First-principles data

| Compound | Symmetry | Case | Theory | Remark | Result |
|---|---|---|---|---|---|
| tetragonal Cd₄Te₂SeS | I4̄2m | p-type carriers | r²SCAN + spin-orbit coupling | The undoped crystal's own electrons and holes change the coefficient by 10 μV/K or more up to 10¹⁸ per cm³ at 900 K, and the second set's often at heavier doping and lower temperature too. Those values hang on the gap, and on giving electrons and holes the same relaxation time. r2SCAN usually makes a gap too narrow. HSE06 gives these bands a gap of 1.16 eV | Seebeck coefficient α for a doping density of 1e+18/cm³ at 600 K 560 μV K⁻¹; Seebeck coefficient α for a doping density of 1e+19/cm³ at 600 K 368 μV K⁻¹; Seebeck coefficient α for a doping density of 1e+20/cm³ at 600 K 202 μV K⁻¹; Seebeck coefficient α for a doping density of 1e+21/cm³ at 600 K 89 μV K⁻¹ |
| Sr2PtTiO6 | I4/m | electrons | r²SCAN + spin-orbit coupling | The undoped crystal's own electrons and holes change the coefficient by 10 μV/K or more up to 10¹⁸ per cm³ at 900 K, and the second set's often at heavier doping and lower temperature too. Those values hang on the gap, and on giving electrons and holes the same relaxation time. r2SCAN usually makes a gap too narrow. HSE06 gives these bands a gap of 2.48 eV | Seebeck coefficient α for a doping density of 1e+18/cm³ at 600 K -642 μV K⁻¹; Seebeck coefficient α for a doping density of 1e+19/cm³ at 600 K -445 μV K⁻¹; Seebeck coefficient α for a doping density of 1e+20/cm³ at 600 K -254 μV K⁻¹; Seebeck coefficient α for a doping density of 1e+21/cm³ at 600 K -100 μV K⁻¹ |
| tetragonal CuInSiTe₄ | I4̄ | n-type conduction | r²SCAN + spin-orbit coupling | The undoped crystal's own electrons and holes change the coefficient by 10 μV/K or more up to 10¹⁸ per cm³ at 900 K, and the second set's often at heavier doping and lower temperature too. Those values hang on the gap, and on giving electrons and holes the same relaxation time. r2SCAN usually makes a gap too narrow. HSE06 gives these bands a gap of 1.51 eV | Seebeck coefficient α for a doping density of 1e+18/cm³ at 600 K -630 μV K⁻¹; Seebeck coefficient α for a doping density of 1e+19/cm³ at 600 K -433 μV K⁻¹; Seebeck coefficient α for a doping density of 1e+20/cm³ at 600 K -243 μV K⁻¹; Seebeck coefficient α for a doping density of 1e+21/cm³ at 600 K -98 μV K⁻¹ |
| tetragonal YSc(AsO₄)₂ | I4̄m2 | p-type carriers | HSE06 + spin-orbit coupling | - | Seebeck coefficient α for a doping density of 1e+18/cm³ at 600 K 824 μV K⁻¹; Seebeck coefficient α for a doping density of 1e+19/cm³ at 600 K 626 μV K⁻¹; Seebeck coefficient α for a doping density of 1e+20/cm³ at 600 K 428 μV K⁻¹; Seebeck coefficient α for a doping density of 1e+21/cm³ at 600 K 236 μV K⁻¹ |
| orthorhombic La₂(CN₂)NCl | Cmmm | p-type carriers | r²SCAN + spin-orbit coupling | - | Seebeck coefficient α for a doping density of 1e+18/cm³ at 600 K 659 μV K⁻¹; Seebeck coefficient α for a doping density of 1e+19/cm³ at 600 K 461 μV K⁻¹; Seebeck coefficient α for a doping density of 1e+20/cm³ at 600 K 265 μV K⁻¹; Seebeck coefficient α for a doping density of 1e+21/cm³ at 600 K 79 μV K⁻¹ |
| defect chalcopyrite cadmium gallium telluride | - | n-type conduction | HSE06 + spin-orbit coupling | - | Seebeck coefficient α for a doping density of 1e+18/cm³ at 600 K -565 μV K⁻¹; Seebeck coefficient α for a doping density of 1e+19/cm³ at 600 K -370 μV K⁻¹; Seebeck coefficient α for a doping density of 1e+20/cm³ at 600 K -194 μV K⁻¹; Seebeck coefficient α for a doping density of 1e+21/cm³ at 600 K -84 μV K⁻¹ |
| cubic KMgBO₃ | P2₁3 | p-type carriers | r²SCAN + spin-orbit coupling | The holes are so heavy that they may hop rather than move in bands, which the calculation assumes | Seebeck coefficient α for a doping density of 1e+18/cm³ at 600 K 816 μV K⁻¹; Seebeck coefficient α for a doping density of 1e+19/cm³ at 600 K 617 μV K⁻¹; Seebeck coefficient α for a doping density of 1e+20/cm³ at 600 K 418 μV K⁻¹; Seebeck coefficient α for a doping density of 1e+21/cm³ at 600 K 216 μV K⁻¹ |
| rhombohedral K₂PbBe₂F₈ | R3̄m | n-type conduction | HSE06 + spin-orbit coupling | - | Seebeck coefficient α for a doping density of 1e+18/cm³ at 600 K -769 μV K⁻¹; Seebeck coefficient α for a doping density of 1e+19/cm³ at 600 K -570 μV K⁻¹; Seebeck coefficient α for a doping density of 1e+20/cm³ at 600 K -372 μV K⁻¹; Seebeck coefficient α for a doping density of 1e+21/cm³ at 600 K -171 μV K⁻¹ |
| monoclinic Tl₂PbZrSe₄ | C2/c | n-type conduction | r²SCAN + spin-orbit coupling | The undoped crystal's own electrons and holes change the coefficient by 10 μV/K or more up to 10¹⁸ per cm³ at 900 K, and the second set's often at heavier doping and lower temperature too. Those values hang on the gap, and on giving electrons and holes the same relaxation time. r2SCAN usually makes a gap too narrow. HSE06 gives these bands a gap of 0.82 eV | Seebeck coefficient α for a doping density of 1e+18/cm³ at 600 K -469 μV K⁻¹; Seebeck coefficient α for a doping density of 1e+19/cm³ at 600 K -278 μV K⁻¹; Seebeck coefficient α for a doping density of 1e+20/cm³ at 600 K -120 μV K⁻¹; Seebeck coefficient α for a doping density of 1e+21/cm³ at 600 K -42 μV K⁻¹ |
| CdZn2Se3 | Cc | electrons | HSE06 + spin-orbit coupling | - | Seebeck coefficient α for a doping density of 1e+18/cm³ at 600 K -322 μV K⁻¹; Seebeck coefficient α for a doping density of 1e+19/cm³ at 600 K -145 μV K⁻¹; Seebeck coefficient α for a doping density of 1e+20/cm³ at 600 K -43 μV K⁻¹ |
| rhombohedral HfS₂ (hafnium disulphide) | R3̄m | n-type conduction | r²SCAN + spin-orbit coupling | The undoped crystal's own electrons and holes change the coefficient by 10 μV/K or more up to 10¹⁸ per cm³ at 900 K, and the second set's often at heavier doping and lower temperature too. Those values hang on the gap, and on giving electrons and holes the same relaxation time. r2SCAN usually makes a gap too narrow. HSE06 gives these bands a gap of 1.75 eV | Seebeck coefficient α for a doping density of 1e+18/cm³ at 600 K -638 μV K⁻¹; Seebeck coefficient α for a doping density of 1e+19/cm³ at 600 K -440 μV K⁻¹; Seebeck coefficient α for a doping density of 1e+20/cm³ at 600 K -248 μV K⁻¹; Seebeck coefficient α for a doping density of 1e+21/cm³ at 600 K -91 μV K⁻¹ |
| monoclinic Zn₂Ta₂O₇ | C2/m | n-type conduction | HSE06 + spin-orbit coupling | - | Seebeck coefficient α for a doping density of 1e+18/cm³ at 600 K -632 μV K⁻¹; Seebeck coefficient α for a doping density of 1e+19/cm³ at 600 K -435 μV K⁻¹; Seebeck coefficient α for a doping density of 1e+20/cm³ at 600 K -242 μV K⁻¹; Seebeck coefficient α for a doping density of 1e+21/cm³ at 600 K -87 μV K⁻¹ |